{"compound": "YRh3P", "space_group": "I4mm, No. 107", "method": "GGA-PBEsol", "lowest optical phonon frequency at Γ (imaginary shown as negative) [cm-1]": 118.1}
{"compound": "SrSnS2F", "space_group": "P4/nmm", "system": "neutral Sr vacancy, 40-atom cell", "method": "GGA-PBEsol", "remark": "doubtful", "mean density of states in a window of roughly ±0.4 eV centred on EF [states/eV per atom]": 0.311}